{"formula": "Ag4Co3IrTe8", "sg": "R-3m, no. 166", "xc": "MACE-MPA-0 (machine-learned potential)", "average volume per atom [A^3/atom]": 25.6}
{"formula": "Mg2LaZn2Sn2", "sg": "R-3m, no. 166", "case": "(11-20)-oriented surface, 4.7 Å thick layer", "xc": "HSE06", "remark": "doubtful: it includes the strain energy of another functional's geometry", "surface energy [J/m²]": 0.65}
{"formula": "HfZrCu6", "sg": "Pmm2", "case": "neutral Cu vacancy (site 4 of 4), 32-atom cell, from the pure elements", "xc": "HSE06", "remark": "doubtful: it includes the strain energy of another functional's geometry", "ΔEf [eV]": 0.85}
{"formula": "LiAg2PSe4", "sg": "I-42m, no. 121", "xc": "r2SCAN", "threshold energy for strong absorption (10 per micrometer) [eV]": 2.041, "reflectance at 589 nm [%]": 28.00, "index of refraction n for 589 nm light": 3.137, "extinction coefficient k at 589 nm": 0.558, "index of refraction n for 193 nm light": 1.959, "extinction coefficient k at 193 nm": 1.080}
{"formula": "MgO", "sg": "Fm-3m", "case": "Hf substituting for Mg, 1 in 27", "xc": "HSE06", "remark": "doubtful: it includes the strain energy of another functional's geometry", "substitutional energy [eV]": 4.77}
{"formula": "SrZnSi", "sg": "P63/mmc, no. 194", "case": "(11-20)-oriented surface, 8.5 Å thick layer", "xc": "HSE06", "calculated direct band gap [eV]": 0.838}
{"formula": "GeSi2", "sg": "P63/mmc, no. 194", "case": "neutral interstitial germanium, 36-atom supercell, Si-rich conditions", "xc": "HSE06", "remark": "doubtful: it includes the strain energy of another functional's geometry", "ΔEf [eV]": 3.50}
{"formula": "Mg8La", "sg": "I4/mmm, no. 139", "case": "(110)-oriented surface, 13.6 Å thick layer", "xc": "r2SCAN", "average nearest-neighbor distance [Å]": 3.153, "film thickness measured between the outermost atomic centers [Å]": 11.58, "minimum distance between any two atoms [Å]": 3.048}
{"formula": "LaY2Ga6", "sg": "P-31m", "case": "Ge substituting for Ga, 1 in 18", "xc": "LDA", "remark": "doubtful: it includes the strain energy of another functional's geometry", "substitutional energy [eV]": -0.17}
{"formula": "RhCo2Pt", "sg": "I-4m2, no. 119", "xc": "optB88-vdW", "remark": "doubtful: it includes the strain energy of another functional's geometry", "formation energy from the elements [eV atom⁻¹]": 0.01}
{"formula": "Li2HgSiSe4", "sg": "I-42m, no. 121", "case": "(100)-oriented surface, 14.3 Å thick layer", "xc": "PBEsol", "conduction band minimum below the vacuum level [eV]": 4.11}
{"formula": "AuCoF6", "case": "nickel-for-cobalt substitution in a sheet, site fraction 1/4", "xc": "PBEsol", "conduction band minimum below the vacuum level [eV]": 7.50}
{"formula": "Bi5Sb7", "case": "(010) thin film, film thickness ca. 13 Å, Miller–Bravais indices {11-20} in the hexagonal parent, Sn substitution at the outermost Sb positions", "xc": "BEEF-vdW", "work function Φ [eV]": 4.26}
{"formula": "Nb2Mo3S7Se3", "sg": "Cm, no. 8", "case": "free-standing 2D crystal, 1L", "xc": "r2SCAN+rVV10", "remark": "doubtful", "ionisation energy [eV]": 6.11}
{"formula": "CuIn", "sg": "I4/m, no. 87", "case": "(100)-oriented surface, 4.7 Å thick layer", "xc": "HISS", "work function Φ [eV]": 4.26}
{"formula": "Hf3Ti4TaN8", "sg": "R-3m, no. 166", "case": "neutral titanium vacancy defect (site 1 of 2), supercell size: 32 atoms, reference: pure elements", "xc": "PBEsol", "ΔEf [eV]": 2.61}
{"formula": "MnSb2O6", "sg": "P-31m", "case": "neutral Mn-on-Sb antisite, 27-atom cell, from the pure elements", "xc": "r2SCAN+rVV10", "remark": "doubtful: it includes the strain energy of another functional's geometry", "ΔEf [eV]": -0.04}
{"formula": "YSc7", "sg": "Fm-3m, no. 225", "case": "zirconium-for-yttrium substitution, site fraction 1/4", "xc": "TM", "density of states N(E) averaged over approximately EF ± 0.4 eV [states/eV per atom]": 1.800}
{"formula": "SrMg2Bi2", "sg": "C2/m, no. 12", "case": "(100)-oriented surface, 9.8 Å thick layer", "xc": "PBEsol+D3(BJ)", "remark": "doubtful: it includes the strain energy of another functional's geometry", "surface energy [J/m²]": 0.93}
{"formula": "MgCd7Te8", "sg": "I-42m, no. 121", "case": "aluminum-for-cadmium substitution (site 3 of 3), site fraction 1/14", "xc": "HSE06", "calculated maximum bandgap in the neighbourhood of the Fermi energy [eV]": 1.581, "calculated electronic gap between occupied and empty levels [eV]": 0.000}
{"formula": "Sc2AsSb", "sg": "C2/m", "xc": "r2SCAN", "density of states N(E) averaged over approximately EF ± 0.4 eV [states/eV per atom]": 0.169}
{"formula": "A15 niobium-germanium", "sg": "Pm-3n, no. 223", "case": "tin-for-germanium substitution, site fraction 1/8", "xc": "HSE06", "density of states N(E) averaged over approximately EF ± 0.4 eV [states/eV per atom]": 0.869}
{"formula": "In5As3S3", "sg": "Pm, no. 6", "case": "nitrogen-for-sulfur substitution (2-fold site), site fraction 1/9", "xc": "HSE06", "calculated maximum bandgap in the neighbourhood of the Fermi energy [eV]": 0.963, "calculated electronic gap between occupied and empty levels [eV]": 0.963, "total magnetization of the cell [μB]": 1, "maximum site-projected spin moment [μB]": 0.809}
{"formula": "Bi4TeSe5", "sg": "Cm", "xc": "GFN1-xTB (tight binding)", "G_VRH [GPa]": 15.38, "Young's modulus (Voigt–Reuss–Hill average) [GPa]": 41.70, "frequency of the highest optical mode at Γ in the computed cell [cm-1]": 207.8, "energy relative to the composition-weighted average of Bi2Te3 and Bi2Se3 in their R3m forms [meV atom⁻¹]": -2.485, "Poisson's ratio (Hill)": 0.355}